Calculated properties

1. cobalt platinum oxide (CoPt3O8) [R-3m, #166], at 600 kelvin: r2SCAN+rVV10 lattice thermal conductivity (a) 55 W/(m K), lattice thermal conductivity (b) 55 W/(m K), lattice thermal conductivity (c) 2.4 W/(m K)
2. AgCuAl2Se4 [I-42m], at 300 K: r²SCAN lattice thermal conductivity (a) 2.6 W/(m K), lattice thermal conductivity (b) 2.6 W/(m K), lattice thermal conductivity (c) 1.7 W/(m K)